Calculated properties

Formula	Symmetry	Method	Result
Ta4V2Ga3C3	C2/c, monoclinic	r2SCAN meta-GGA	N(EF) including spin-orbit coupling 0.50 per eV per atom
Fe3IrPt2	P4/mmm, tetragonal	r2SCAN meta-GGA	N(EF) including spin-orbit coupling 0.54 per eV per atom; cohesive energy including spin-orbit coupling 5.36 eV per atom
CoPdSb4	P2/m, monoclinic	r2SCAN meta-GGA	N(EF) including spin-orbit coupling 0.25 per eV per atom
Sc4SnS2	Cmcm, orthorhombic	r2SCAN meta-GGA	N(EF) including spin-orbit coupling 0.61 per eV per atom
Sc2Hf	C2/m	r2SCAN meta-GGA	N(EF) including spin-orbit coupling 0.78 per eV per atom; cohesive energy including spin-orbit coupling 4.67 eV per atom
WNiRhPt3	Cmcm, orthorhombic	r2SCAN meta-GGA	N(EF) including spin-orbit coupling 0.77 per eV per atom; cohesive energy including spin-orbit coupling 5.62 eV per atom
BaPt4Zn9	I4/mcm, tetragonal	r2SCAN meta-GGA	N(EF) including spin-orbit coupling 0.42 per eV per atom
HfIrPtZn	F-43m	r2SCAN meta-GGA	N(EF) including spin-orbit coupling 0.57 per eV per atom; cohesive energy including spin-orbit coupling 5.55 eV per atom